| Compound | Symmetry | Case | Method | Remark | ¹⁷⁷Hf principal hyperfine coupling constant (smallest in magnitude) [MHz] | Intermediate-magnitude principal value of the ¹⁷⁷Hf hyperfine tensor [MHz] | ¹⁷⁷Hf A-tensor eigenvalue of largest magnitude [MHz] |
|---|---|---|---|---|---|---|---|
| beta-trisilicon tetranitride | - | Hf–Mg defect pair (Hf_Si–Mg_Si), charge -1, spin 1/2, about Cs symmetry, nucleus: Hf with 5 N at 1.98 to 2.64 Å, part of the defect, 1.98 Å from the atom with the most spin | HSE06 | the isotropic part lacks core polarization | -11.6 | -34.2 | -34.6 |
| monoclinic HfO2 | P21/c | W on Hf's site next to Zr on Hf's site, charge +1, spin 1/2, about C1 symmetry, nucleus: Hf with 7 O at 2.03 to 2.24 Å, 3.3 Å from the atom with the most spin | HSE06 | hardly checked against measurements for such a metal; the isotropic part lacks core polarization | 8.98 | 9.37 | 10.6 |
| monoclinic zirconium(IV) oxide | P21/c | Hf–La defect pair (Hf_Zr–La_Zr), charge 0, spin 1/2, about C1 symmetry, nucleus: Hf with 7 O at 2.02 to 2.50 Å, part of the defect, 2.04 Å from the atom with the most spin | HSE06 | a lower, rearranged state exists; the isotropic part lacks core polarization | -20.7 | -21.5 | -23.8 |
| HfZrO4 | Pc | F on O's site next to La on Zr's site, polar orthorhombic phase, Hf and Zr in alternate (001) planes, charge +1, spin 1/2, on the O site with 2 Hf and 1 Zr at a mean 2.11 Å, about C1 symmetry, nucleus: Hf with 7 O at 2.02 to 2.27 Å, 4.02 Å from the atom with the most spin | HSE06 | a lower, rearranged state exists; the isotropic part lacks core polarization | 9.64 | 9.86 | 25.0 |